Calculated properties

Within rev-vdW-DF2//r2SCAN+rVV10, the reaction MoO2Cl2 → MoO2Cl2* (in which the surface's O-Si bond parts) at a full inhibitor layer of aniline (bound by aniline → C6H6N* + H*; 1.4 per nm²), less one molecule per cell, on dehydrated surface of amorphous SiO₂ bearing strained, exposed Si centers and 1.4 free OH groups per square nanometer (in-plane cell area 1.45 nm²) (remark: not checked against measurements; an unconfirmed saddle; one patch of a glass that a learned potential made; the slab has a lower form) is found to have an E_TS relative to the separated reactants of -0.39 eV and a barrier height measured from the adsorbed state of 0.33 eV.
The reaction Si-CH3 + CH3OH → Si-OCH3 + CH4 of one molecule with one Si-CH3 bond in methyl-terminated OSG (SiCOH) with Me/Si ≈ 0.67 (Si₂₇C₁₈O₄₅H₅₄ cell) (lowest of all such bonds tested) was studied in rev-vdW-DF2 on r2SCAN+rVV10 geometries (remark: barely checked against measurements; the glass is a bond-switching model; probably about 0.2 eV too low, to judge by coupled cluster on molecules), where its barrier height ΔE‡ relative to the infinitely separated molecule and glass equals 1.41 eV.
Within HSE06-D3(BJ)//r2SCAN+rVV10, the reaction N-H* + Si2Cl6 → N-SiCl3* + SiHCl3 on NH₂/NH-terminated amorphous Si₃N₄ (4.3 NH₂/nm², 4.3 NH/nm²) (in-plane cell area 1.16 nm²) (remark: r2SCAN+rVV10 missed its lab check on barriers; a higher saddle may lie on the way; its edge-sharing tetrahedra may be unusually reactive; one patch of a glass that a learned potential made; the slab has a lower form) is found to have an E_TS relative to the separated reactants of -0.68 eV.
Within r2SCAN+rVV10, the reaction Ru(tmm)(CO)3 → C7H5O3Ru* + H* (by C-H scission; Ru(tmm)(CO)3 = tricarbonyl(trimethylenemethane)ruthenium) at a full inhibitor layer of thiophene (bound by thiophene → C4H4S*; 2.5 per nm²), less one molecule per cell, on bare Ru(0001) slab (in-plane cell area 1.57 nm²) (remark: not checked against measurements; the top may be a constrained point on the way into the layer) is found to have an E_TS relative to the separated reactants of -0.59 eV and a change in transition-state energy on inhibition, inhibited minus uninhibited, most favourable site on each surface of 3.04 eV.